## mono-F-terminated Si(100)-(2×1) (one F bonded to each dimer atom), etch step (*Si)2(*SiF)SiF + Br(g) → (*Si)2SiBrF + *SiF• (Br• breaking the Si-Si dimer bond), surface area of 1.18 nm² per cell
r2SCAN+rVV10 results
remark: not checked against measurements; without the halogen atom's spin-orbit coupling
ΔE from the separated reactants to the product: -1.76 eV

## AlF + H → Al + HF (all species adsorbed on Pt(111))
rev-vdW-DF2 results
remark: this method puts whole depositions too far uphill
energy change of the surface reaction, each species adsorbed on its own: 2.33 eV

## adsorbed H2O + adsorbed I → adsorbed HI + adsorbed OH on Al-terminated Ni2Al3(10-11)
optB88-vdW//rev-vdW-DF2 results
remark: not checked against measurements
energy change of the surface reaction, each species adsorbed on its own: 0.63 eV

## the reaction CH2C(O)CHCCH* → CH2C(O)CHCC* + H* on Al/Ru-terminated RuAl(110)
RPBE//rev-vdW-DF2 results
remark: not checked against measurements
energy change of the surface reaction, each species adsorbed on its own: -0.10 eV